[r²SCAN] Y2MnZnC in P4/mmm, (110) surface, ending in MnZnC over 2 Y: electron work function = 4.40 eV
[r²SCAN] Ta5Mn (110) surface in P4/mmm, terminated by Ta5Mn over Ta5Mn: electron work function = 4.69 eV